## beta-Ga2O3 in C2/m, Cl on O's site, on the 4i site with 3 Ga neighbours at a mean 1.91 Å
HSE06 results
remark: a further charge may be stable; this method missed its lab check
highest stable defect charge state: 1 e
minimum stable charge state: 0.00 e

## cubic yttrium oxide in Ia-3, Ta at the Y position, substitutional on Wyckoff letter d (multiplicity 24), surrounded by 6 oxygen atoms averaging 2.28 Å away
r2SCAN with HSE06 band edges results
remark: a further charge may be stable
highest stable defect charge state: 2 e

## 2H-molybdenum ditelluride in P6_3/mmc, Sb at the Mo position
HSE06 results
remark: this method missed its lab check
highest stable defect charge state: 1 e

## ordered Hf0.5Zr0.5O2 in Cmmm, B at the Zr position
HSE06 results
remark: not checked against measurements
highest stable defect charge state: 3 e
minimum stable charge state: -1 e

## zinc-blende GaAs in F-43m, interstitial Ni
HSE06 results
remark: a lower state may be missing; a further charge may be stable; this method missed its lab check
highest stable defect charge state: 1 e
minimum stable charge state: 0.00 e

## BN in F-43m, interstitial As
DD-RSH-CAM results
remark: a lower state may be missing; a charge may not be stable; the guest may have taken a host atom's site; this method missed its lab check
highest stable defect charge state: 4 e

## α-silicon nitride in P31c, Fe at the Si position, 6c site, 4-fold coordinated by nitrogen, average site–N distance 1.74 Å
DD-RSH-CAM results
remark: the carriers may be the host's own; a charge may not be stable; this method missed its lab check
highest stable defect charge state: 2 e

## alpha-calcium fluoride, In at the Ca position
DD-RSH-CAM results
remark: a further charge may be stable; this method missed its lab check
highest stable defect charge state: 1 e

## Al7BN8 in Cm, Ge on B's site, an ordered alloy
HSE06 results
remark: this method missed its lab check
highest stable defect charge state: 1 e
minimum stable charge state: -1 e

## In3AlAs4 in P-43m, P on In's site, an ordered alloy
DD-RSH-CAM results
highest stable defect charge state: 2 e
minimum stable charge state: 0.00 e

## tetragonal tin monoxide, Ti at the Sn position
r2SCAN+rVV10 with HSE06 band edges results
remark: a further charge may be stable; this method missed its lab check
highest stable defect charge state: 1 e
minimum stable charge state: 0.00 e

## rhombohedral indium monoselenide, Ge at the Se position, Wyckoff 3a site, 3-fold coordinated by In, mean neighbour distance 2.65 Å
r2SCAN+rVV10 with HSE06 band edges results
remark: a further charge may be stable
highest stable defect charge state: 0.00 e